Simulation summary

* 5-atom palladium cluster on the bare (110) surface of rutile TiO2, lowest flat-lying form: r2SCAN+rVV10 (remark: depends on the slab's thickness) shortest Pd-Pd distance within the cluster 2.47 Å, shortest distance to a surface O atom 2.15 Å, net Bader charge on the cluster 0.59 e, net Hirshfeld spin moment on the cluster 0.0 μB, adhesion energy against the free cluster frozen in this shape (positive if bound) 5.69 eV